{"compound": "Al2CS", "space_group": "I-42d", "method": "r²SCAN", "average net Bader charge per Al atom [e]": 2.33, "average net Bader charge per C atom [e]": -2.97, "average net Bader charge per S atom [e]": -1.70}
{"compound": "tetragonal CaRuSi", "space_group": "P4/nmm", "method": "r²SCAN", "average net Bader charge per Ca atom [e]": 1.35, "average net Bader charge per Ru atom [e]": -1.09, "average net Bader charge per Si atom [e]": -0.26}
{"compound": "monoclinic CuNb₄Se₈", "space_group": "C2/m", "method": "r²SCAN+rVV10", "average net Bader charge per Cu atom [e]": 0.54, "average net Bader charge per Nb atom [e]": 1.46, "average net Bader charge per Se atom [e]": -0.80}
{"compound": "Y2Au", "space_group": "Pnma", "method": "r²SCAN", "average net Bader charge per Y atom [e]": 1.48, "average net Bader charge per Au atom [e]": -2.96}
{"compound": "orthorhombic ScMoB₂", "space_group": "Amm2", "method": "r²SCAN", "average net Bader charge per Sc atom [e]": 1.53, "average net Bader charge per Mo atom [e]": 0.35, "average net Bader charge per B atom [e]": -0.94}
{"compound": "monoclinic LiUGeO₅", "space_group": "C2/c", "method": "r²SCAN+U", "average net Bader charge per Li atom [e]": 0.92, "average net Bader charge per U atom [e]": 2.91, "average net Bader charge per Ge atom [e]": 2.48, "average net Bader charge per O atom [e]": -1.26}
{"compound": "CaMg2N2", "space_group": "P-3m1", "method": "r²SCAN", "average net Bader charge per Ca atom [e]": 1.43, "average net Bader charge per Mg atom [e]": 1.64, "average net Bader charge per N atom [e]": -2.36}
{"compound": "Ba2Pd6GaP", "space_group": "R-3m", "method": "r²SCAN", "average net Bader charge per Ba atom [e]": 1.33, "average net Bader charge per Pd atom [e]": -0.46, "average net Bader charge per Ga atom [e]": 0.37, "average net Bader charge per P atom [e]": -0.28}
{"compound": "cubic MgHfCo₂", "space_group": "Fm3̄m", "method": "r²SCAN", "average net Bader charge per Mg atom [e]": 1.57, "average net Bader charge per Hf atom [e]": 1.23, "average net Bader charge per Co atom [e]": -1.40}
{"compound": "orthorhombic YMoN₃", "space_group": "Ama2", "method": "r²SCAN", "average net Bader charge per Y atom [e]": 2.16, "average net Bader charge per Mo atom [e]": 2.28, "average net Bader charge per N atom [e]": -1.48}
{"compound": "Mn3Pd2Pt3", "space_group": "Cmmm", "method": "r²SCAN", "average net Bader charge per Mn atom [e]": 0.96, "average net Bader charge per Pd atom [e]": -0.39, "average net Bader charge per Pt atom [e]": -0.70}
{"compound": "orthorhombic Ba₃Fe₂Sn₇", "space_group": "Cmmm", "method": "r²SCAN", "average net Bader charge per Ba atom [e]": 1.19, "average net Bader charge per Fe atom [e]": -0.01, "average net Bader charge per Sn atom [e]": -0.51}
{"compound": "monoclinic C₁₅H₁₄FNO₂", "space_group": "C2", "method": "r²SCAN+rVV10", "average net Bader charge per C atom [e]": 0.19, "average net Bader charge per H atom [e]": 0.10, "average net Bader charge per O atom [e]": -1.18, "average net Bader charge per N atom [e]": -1.28, "average net Bader charge per F atom [e]": -0.70}
{"compound": "orthorhombic InGa₅", "space_group": "Immm", "method": "r²SCAN", "average net Bader charge per In atom [e]": 0.31, "average net Bader charge per Ga atom [e]": -0.06}
{"compound": "hexagonal Zr₃Ta₃FeGa₂", "space_group": "P6̄2m", "method": "r²SCAN", "average net Bader charge per Zr atom [e]": 1.28, "average net Bader charge per Ta atom [e]": 0.24, "average net Bader charge per Fe atom [e]": -1.67, "average net Bader charge per Ga atom [e]": -1.43}
{"compound": "C28H36N12", "space_group": "P-1", "method": "r²SCAN+rVV10", "average net Bader charge per C atom [e]": 0.29, "average net Bader charge per H atom [e]": 0.05, "average net Bader charge per N atom [e]": -0.82}
{"compound": "orthorhombic Rb₂YF₅", "space_group": "Pnma", "method": "r²SCAN", "average net Bader charge per Rb atom [e]": 0.90, "average net Bader charge per Y atom [e]": 2.38, "average net Bader charge per F atom [e]": -0.84}
{"compound": "tetragonal Cu₂ZnAsS₄", "space_group": "I4̄2m", "method": "r²SCAN", "average net Bader charge per Cu atom [e]": 0.57, "average net Bader charge per Zn atom [e]": 0.94, "average net Bader charge per As atom [e]": 0.88, "average net Bader charge per S atom [e]": -0.74}
{"compound": "orthorhombic Ta₃Pd₂Pt₂", "space_group": "Cmmm", "method": "r²SCAN", "average net Bader charge per Ta atom [e]": 1.21, "average net Bader charge per Pd atom [e]": -0.66, "average net Bader charge per Pt atom [e]": -1.16}
{"compound": "Li2Mn3SnO8", "space_group": "Cmc21", "method": "r²SCAN+U", "average net Bader charge per Li atom [e]": 0.90, "average net Bader charge per Mn atom [e]": 1.89, "average net Bader charge per Sn atom [e]": 2.56, "average net Bader charge per O atom [e]": -1.25}
{"compound": "ZrIrSi", "space_group": "Pnma", "method": "r²SCAN", "average net Bader charge per Zr atom [e]": 1.68, "average net Bader charge per Ir atom [e]": -1.79, "average net Bader charge per Si atom [e]": 0.12}
{"compound": "Bi3Ga5O12", "space_group": "Ia-3d", "method": "r²SCAN", "average net Bader charge per Bi atom [e]": 2.00, "average net Bader charge per Ga atom [e]": 1.95, "average net Bader charge per O atom [e]": -1.31}
{"compound": "Co3Ni3Si2", "space_group": "R3m", "method": "r²SCAN", "average net Bader charge per Co atom [e]": -0.10, "average net Bader charge per Ni atom [e]": -0.08, "average net Bader charge per Si atom [e]": 0.28}
{"compound": "tetragonal ordered LaCu₂Ga₁.₅Al₀.₅", "space_group": "P4̄m2", "method": "r²SCAN", "average net Bader charge per La atom [e]": 1.53, "average net Bader charge per Cu atom [e]": -0.78, "average net Bader charge per Ga atom [e]": -0.30, "average net Bader charge per Al atom [e]": 1.00}